Simulation summary

Within r2SCAN on HSE06 geometries, Pt on Ga's site in wurtzite GaN [P63mc] (charge +1, spin 1, about Cs symmetry, nucleus: Pt with 4 N at 1.99 to 2.11 Å, part of the defect and with the most spin) (remark: transition-metal guests' couplings missed their lab check; the ground state is unsure; the orbital term is left out, and may be large; in a test radical the isotropic part was over 25% off the all-electron value) is found to have a b(¹⁹⁵Pt) (A_∥ = a_iso + 2b) of -152 MHz.